Simulation summary

crystal  space group  method  remark  result
Zr4MgSiC2  P-6m2  PBEsol  -  energy of formation -0.68 eV/atom
In2B3N2Sb3  Imm2  HSE06  doubtful  density of states within about 0.2 eV of the Fermi level 0.214 states/eV per atom
ZnAl2SnO6  R3  r2SCAN+D3(BJ)-ATM  -  static permittivity 12.1
Si2Ge3C  Imm2  LDA  -  lowest optical phonon at the zone centre (negative if imaginary) 99.67 cm⁻¹